Calculated properties

Formula, Symmetry, System, measured, Method, Remark, Energy of formation [eV/atom]
PbZnS2, P4/mmm, -, -, HSE06, doubtful: it includes the strain energy of another functional's geometry, -0.36
TiHfCr intermetallic, "Imma, No. 74", -, -, PBEsol, -, 0.06
Nb2MoAu2 intermetallic, "I4/mmm, No. 139", -, -, PBEsol, -, -0.18
Ag4CuAuBi2Te8, "I-4m2, No. 119", -, -, PET-OMat-S (machine-learned potential), -, -0.01
Sn5Se2I6, "C2/m, No. 12", -, -, r2SCAN+rVV10, -, -0.68
ordered PbS0.25Se0.5Te0.25, "R3m, No. 160", "R3m-ordered, unlike-pair fraction 10%", -, r2SCAN+SOC, doubtful: it includes the strain energy of another functional's geometry, -0.52
BaAl2HfO6 (barium aluminum hafnium oxide), "R32, No. 155", -, -, HSE06, -, -2.96
La2CoPtC (lanthanum cobalt platinum carbide), "P4/mmm, No. 123", -, -, r2SCAN, -, -0.58
ordered K0.5Na0.5Sr0.5Ca0.5I3, "R3, No. 146", -, -, HSE06, -, -1.76
NbZrSe2Te2, "C2/m, No. 12", -, -, rVV10, -, -0.80
WPd2Cu, Fmmm, -, -, OFR2, doubtful: it includes the strain energy of another functional's geometry, 0.09
Zn2InPN4, "I-4, No. 82", -, -, optB88-vdW, -, -0.57
Ta2Al3 intermetallic, "Cmcm, No. 63", -, "Ta2Al3 (phase not stated): formation enthalpy = -94.6 kJ/mol (298 K, Knudsen effusion mass spectrometry)", PBEsol, -, -0.15
HfTiPtS6, P3m1, -, -, LDA, -, -1.22
Sn5S7, P-3m1, -, -, r2SCAN+rVV10, -, -0.48
Sr2CoSbO6, "I4/m, No. 87", -, -, HSE06, not the ground state; doubtful: it includes the strain energy of another functional's geometry, -2.09
Ti4Al3 intermetallic, "P6/mmm, No. 191", -, -, PBEsol, -, -0.36
CsZnInCl6 (cesium zinc indium chloride), "P312, No. 149", -, -, optPBE-vdW, -, -1.52
TiNiCo2 intermetallic, "P4/mmm, No. 123", -, -, LAK, doubtful: it includes the strain energy of another functional's geometry, -0.17
Ni4Ag5 intermetallic, "I4/mmm, No. 139", -, -, r2SCAN, -, 0.24
K2TiWN4, I-4, -, -, PBEsol, -, -0.86
CuGaN2Se6, "P-31c, No. 163", -, -, r2SCAN+D3(BJ), -, 0.26
Lu3Sb2Te, "P63/mmc, No. 194", -, -, PBEsol, -, -1.11
Heusler MnCu2Sb, -, -, -, LDA, doubtful: it includes the strain energy of another functional's geometry, 0.37
VW4Ge3, I4/mcm, -, -, PBEsol, -, -0.02
TiSn2S4Se2, "Cm, No. 8", -, -, PET-MAD-S 1.6+D3(BJ) (machine-learned potential), -, -0.84
MgNb2C (magnesium niobium carbide), "R3m, No. 160", -, -, RPA@PBEsol, doubtful: it includes the strain energy of another functional's geometry, -0.33
ZrMo3Se2Te6, P3m1, -, -, r2SCAN+rVV10, -, -0.53
V4Rh4As3P, Pm, -, -, r2SCAN+rVV10, doubtful: it includes the strain energy of another functional's geometry, -0.65
ZrSnSi6C4Ge4, "Amm2, No. 38", -, -, HSE06, doubtful: it includes the strain energy of another functional's geometry, 0.26
LiAgC2N2, "R-3m, No. 166", -, -, PBEsol, -, 0.07
Zr2IrSi2 (zirconium iridium silicide), "Immm, No. 71", -, -, r2SCAN, -, -1.09